[PBE0-D3(BJ)] gaseous Mn(dmamp)2, dmamp: 1-dimethylamino-2-methyl-2-propoxo: electric dipole moment = 3.81 D, highest occupied molecular orbital (HOMO) energy = -4.90 eV, calculated HOMO–LUMO gap = 4.53 eV, ZPE = 1047.8 kJ mol⁻¹, S°(298 K) = 639 J/(mol K), harmonic ν̃ of the most intense IR band = 3002 cm⁻¹
[r²SCAN] monoclinic HfO2 (P21/c), F on O's site next to a vacancy of O, charge -1, on the O site with 4 Hf at 2.14 to 2.25 Å and the O site with 3 Hf at 2.04 to 2.14 Å: QTAIM charge of a single Hf atom 3.0 Å away from the defect centre = 2.65 e, QTAIM charge of a single O atom 3.0 Å away from the defect centre = -1.29 e, O Bader charge (mean of 2 atoms, 3.2 Å from defect centre) = -1.35 e, QTAIM charge of a single Hf atom 3.5 Å away from the defect centre = 2.64 e, QTAIM charge of a single Hf atom 3.7 Å away from the defect centre = 2.28 e, Bader charge of one O atom 3.9 Å from the defect center (lower value of the 2 types at that distance) = -1.37 e
[r2SCAN+rVV10//rev-vdW-DF2] SiH2Cl adsorbed on the mixed cobalt/silicon-terminated (100) face of CoSi already carrying 20.5 cobalt adatoms per square nanometer, A = 1.17 nm² (remark: the same calculation in rev-vdW-DF2 missed its lab check on clean surfaces; the energy of spin polarization is rev-vdW-DF2's; an adsorbed state may be short-lived; the slab's lower magnetic state isn't used): formation energy relative to SiH4(g), HCl(g) and H2(g) = -3.56 eV
[r²SCAN] low-density amorphous InGaZnO4 (4.75 g/cm³), O atom (bonded to 1 In and 3 Zn; 3.18 Å from the defect) at interstitial H (charge -1; as a hydroxyl; nearest metals In at 2.5 Å, Zn at 2.6 Å, In at 2.8 Å, Zn at 2.8 Å and Zn at 2.8 Å) (remark: not checked against measurements; a learned potential made the glass; metals trap two of the electrons, and in HSE06 such forms are almost never as stable as charge +1; includes a lasting rearrangement of the glass; without the cell's charged background, about 0.2 eV higher per unit of positive charge; with the core hole its sign may differ): initial-state O 1s core-level shift (CLS) from the mean O binding energy in the defect-free film = 0.62 eV, initial-state ΔBE(O 1s) vs. the same atom without the defect = -0.15 eV
[r²SCAN] Ta vacancy on Al/Ta-terminated D022 Al3Ta(112), ideal truncation of the bulk crystal (remark: not checked against measurements; uses lower magnetic states in which it wasn't relaxed): E_f,eff (300 °C, stoichiometric bulk reference) = 0.22 eV
[r²SCAN] Mo (Im-3m), shear plane (112), shear direction [11-1], remaining stresses zero: shear force per unit deformed area at 1.4% shear strain = 1.88 GPa, shear force per unit deformed area at 3.5% shear strain = 4.75 GPa, shear force per unit deformed area at 7% shear strain = 9.17 GPa, shear force per unit deformed area at 10.5% shear strain = 12.6 GPa, shear force per unit deformed area at 14% shear strain = 15.1 GPa, shear force per unit deformed area at 17.5% shear strain = 16.6 GPa
[r²SCAN] zincblende AlP (F-43m), vacant P lattice site, charge state +1 (remark: a lower structure may have been missed; this charge state may not be the stable one): d(vac–Al) for the 4 Al atoms closest to the vacancy = 2.34 angstrom
[rev-vdW-DF2] unmodified cobalt (0001), ordered monolayer of the alcohol C8H18O (R-OH → RO* + ½ H2, R = octyl), areal density 4.76 nm⁻², 1-molecule supercell (remark: this kind of calculation missed its lab check; such tilts were far too large): chain tilt angle from the surface normal = 36 deg